Calculated properties

harmonic transition-state theory on RPBE//rev-vdW-DF2 run on elementary step AlH(CH3)2F* + IrF5* → Al(CH3)2F* + IrHF5* on Al/Ir-terminated IrAl(110) (remark: a lower minimum than the products' lies just after the saddle; only an estimate, as no saddle converged) finished: log10 of the reverse reaction rate per site in s⁻¹ at unit coverages and 300 °C = 12.8
harmonic transition-state theory on optB88-vdW//rev-vdW-DF2 run on the reaction MoO2Br2* → MoO2Br* + Br* on Si-terminated tetragonal MoSi2(112) precovered with 12.1 O per nm², 1.24 nm² cell (remark: the same calculation in rev-vdW-DF2 missed its lab check on clean surfaces' barriers; the surface itself rearranges; the layer has a lower arrangement that the search missed; the layer rearranges into a higher form than its reference, and a lower one may exist; may include a further rebuilding of the surface) finished: log10 of the reverse reaction rate per site in s⁻¹ at unit coverages and 300 °C = -7.2
harmonic transition-state theory on optB88-vdW//rev-vdW-DF2 run on CH2CCHCCH(ads) → CH2CCHC(ads) + CH(ads) on Al-terminated theta-CuAl2(001) (remark: the same calculation in rev-vdW-DF2 missed its lab check on barriers; the surface itself rearranges) finished: log10 of the reverse reaction rate per site in s⁻¹ at unit coverages and 300 °C = -0.4
harmonic transition-state theory on rev-vdW-DF2 run on reaction Ti(CH3CH(CH3)O)4* → Ti(CH3CH(CH3)O)3(CH3C(CH3)O)* + H* on Al-terminated Al3Ti(110) (remark: this method missed its lab check on barriers; a lower minimum than the products' lies just after the saddle) finished: log10 of the reverse reaction rate per site in s⁻¹ at unit coverages and 300 °C = 3.6
harmonic transition-state theory on r2SCAN+rVV10//rev-vdW-DF2 run on reaction Si3H8* + Cl* → SiH3SiH2SiH2* + HCl* on Si-terminated CoSi2(111) (remark: the same calculation in rev-vdW-DF2 missed its lab check on barriers; a pose with a barely broken bond is lower; a lower path, on which other bonds change too, may exist; DFT didn't follow the whole path) finished: log10 of the reverse reaction rate per site in s⁻¹ at unit coverages and 300 °C = 5.5
harmonic transition-state theory on r2SCAN+rVV10//rev-vdW-DF2 run on the reaction Mo(NH2)(CO)2* → Mo(NH2)(CO)* + CO* on Mo/N-terminated β-Mo2N(001) (remark: the same calculation in rev-vdW-DF2 missed its lab check on barriers) finished: log10 of the reverse reaction rate per site in s⁻¹ at unit coverages and 300 °C = 8.1
harmonic transition-state theory on rev-vdW-DF2 run on reaction HCl* → Cl* + H* on Ni/Si-terminated NiSi(111) precovered with 3.5 Cl per nm², 1.16 nm² cell (remark: this method missed its lab check on clean surfaces' barriers; the layer rearranges into a higher form than its reference, and a lower one may exist) finished: log10 of the reverse reaction rate per site in s⁻¹ at unit coverages and 300 °C = 3.4
harmonic transition-state theory on rev-vdW-DF2 run on elementary step AlH(CH3)2Cl* + Rh(PF3)2* → Al(CH3)2Cl* + RhH(PF3)2* on Al/Rh-terminated RhAl(110) (remark: this method missed its lab check on barriers; the barrier may be far too high, as the path may not begin at the reactant's lowest pose; only an estimate, as no saddle converged) finished: log10 of the reverse reaction rate per site in s⁻¹ at unit coverages and 300 °C = 1.7